Computed values

formula & symmetry & case & method & remark & work function change relative to the clean surface [eV] \\
\hline
elemental rhodium & Fm-3m, No. 225 & atomic N_ads on the (111) face, unreconstructed, with the B step (close-packed, with a triangular microfacet), on the vicinal (332) surface with terraces 12.3 Å wide, one N per 8.0 Å of step, with N in the terrace's middle, in an hcp hollow, bonded to 3 Rh of the terrace & GGA-PBEsol & converged only to about 0.04 eV & 0.07 \\